monoclinic HfO2(001) on amorphous SiO2, Hf atom (bonded to 6 O at 1.93 to 2.23 Å and 1 H at 2.10 Å; bonded to the added H; 1.3 Å into the monoclinic HfO2 from the interface) at interstitial H (charge -1; 0.5 Å into the amorphous SiO2 from the interface) in a stack
functional: PBEsol ΔSCF on HSE06 geometries
remark: atoms' shifts narrowly missed their lab check; one small model of the interface; the frozen core made Hf's shifts 21% too large in test molecules
defect-induced shift in the Hf 4f binding energy of the same atom: -0.95 eV
initial-state component of the Hf 4f CLS vs. the same atom in the defect-free cell: -0.88 eV
contribution of final-state screening to the hafnium 4f XPS shift compared with the same atom without the defect: -0.07 eV

monoclinic HfO2 (P21/c), S on O's site next to S on O's site, charge +2, on the O site with 3 Hf at 2.04 to 2.14 Å, atom: Hf with 6 O at 2.01 to 2.86 Å and 2 S at 2.42 to 2.49 Å, 2.4 Å from the defect
functional: PBEsol ΔSCF on r2SCAN geometries
remark: such values missed their lab check, which had only other elements; the frozen core may make Hf's shifts 10 to 20% too large
ΔBE(Hf 4f) vs. defect-free bulk: 0.11 eV

HfO2 on Si(110) with an interfacial SiO2 layer, Hf atom (bonded to 5 O at 1.97 to 2.16 Å; 2.1 Å from the defect's centre; 3.2 Å into the amorphous HfO2 from the SiO2/HfO2 interface nearest the channel's upper face) at an O vacancy (charge 0; 2.9 Å into the amorphous HfO2 from the SiO2/HfO2 interface nearest the channel's upper face) in a stack
functional: PBEsol ΔSCF on HSE06 geometries
remark: atoms' shifts narrowly missed their lab check; one small model of the interface; without the defect, a final state kept from drawing electrons into an empty level; a final state kept from drawing electrons into an empty level; the frozen core made Hf's shifts 21% too large in test molecules
defect-induced shift in the Hf 4f binding energy of the same atom: -0.42 eV
initial-state component of the Hf 4f CLS vs. the same atom in the defect-free cell: -0.07 eV
contribution of final-state screening to the hafnium 4f XPS shift compared with the same atom without the defect: -0.35 eV